Calculated properties

- TlGeP [P3m1]: DFT-HSE06 (remark: doubtful: it includes the strain energy of another functional's geometry) ΔH$_f$ 0.13 eV/atom
- LuBiO$_4$ [P2$_1$/c], -1% uniaxial strain along [001]: PET-MAD-S 1.6 (machine-learned potential) energy difference ΔE with respect to the unstrained lattice 0.790 meV atom⁻¹, tension-positive uniaxial stress -1.978 GPa
- Ga$_2$Al$_4$P$_5$As [Cm]: DFT-r2SCAN ΔH$_f$ -0.65 eV/atom
- FeRh2Al4 [I4/mmm]: r²SCAN-L ΔH$_f$ -0.68 eV/atom
- FeSn$_4$ [P4/mcc]: MACE-MPA-0 (machine-learned potential) (remark: without LO-TO splitting) highest-frequency Γ mode without LO–TO splitting 164 cm^-1
- Ti$_2$Ag$_3$ [P4/nmm]: revTPSS (remark: doubtful: it includes the strain energy of another functional's geometry) ΔH$_f$ 0.00 eV/atom
- Ti$_5$Cd$_2$ [C2/m]: DFT-PBEsol ΔH$_f$ 0.02 eV/atom
- Au3Al [I4/mmm]: DFT-HSE06 density of states within about 0.2 eV of the Fermi energy 0.249 states/eV per atom, mean Fermi speed 12.24 10⁵ m/s
- Ti$_4$RuRh [P4/mmm]: DFT-HSE06 (remark: doubtful: it includes the strain energy of another functional's geometry) ΔH$_f$ -0.71 eV/atom
- Ba$_3$SrFe$_2$O$_9$ [P$\bar{3}$m1]: TM (remark: doubtful) hole effective mass m$_h$* harmonically averaged over directions 2.056 mₑ
- TaRu$_2$Al$_2$Ge [I4/mmm]: PET-OMat-S (machine-learned potential) Voigt–Reuss–Hill shear modulus 84.80 GPa, VRH-averaged elastic modulus E 220.6 GPa, second-order elastic constant C$_{11}$ 294.4 GPa, second-order elastic constant C$_{12}$ 148.3 GPa, second-order elastic constant C$_{13}$ 125.3 GPa, second-order elastic constant C$_{33}$ 279.1 GPa
- Pt$_8$SeS$_7$ [P1], +1.6% uniaxial strain along [010], other dimensions held: DFT-PBEsol energy difference ΔE with respect to the unstrained lattice 2.932 meV atom⁻¹, tension-positive uniaxial stress 3.484 GPa